crystal; space group; system; method; median MFP of heat-carrying phonons [nm]; median vg of heat-carrying phonons [km/s]; median lifetime of heat-carrying phonons [ps]
La3NiGaS7 (lanthanum nickel gallium sulfide); P6_3, #173; T = 300 K; r²SCAN; 48; 2.4; 15